According to r2SCAN, Sc₃In₃TiS₈ (R3̄m) has a shear modulus of 29.3 GPa, a Young's modulus of 71.8 GPa, a Poisson ratio of 0.23, a density of 3.76 g/cm³, a hydrostatic bulk modulus of 43.0 GPa and a universal anisotropy index of 0.67. At the r2SCAN level, Ba₂CuAu₃Ge₄ (P4̄m2) shows a shear modulus of 30.8 GPa, a Young's modulus of 81.1 GPa, a Poisson ratio of 0.32, a density of 9.15 g/cm³, a hydrostatic bulk modulus of 74.3 GPa and a universal anisotropy index of 0.15. At the r2SCAN level, YAu2ZnAl2 (P-3m1) shows a shear modulus of 29.6 GPa, a Young's modulus of 80.9 GPa, a Poisson ratio of 0.37, a density of 8.94 g/cm³, a hydrostatic bulk modulus of 97.8 GPa and a universal anisotropy index of 1.9. According to r2SCAN, NaLi₂Cu₂O₄ (C2/m) has a shear modulus of 44.2 GPa, a Young's modulus of 111 GPa, a Poisson ratio of 0.26, a density of 4.02 g/cm³, a hydrostatic bulk modulus of 59.4 GPa and a universal anisotropy index of 3.3.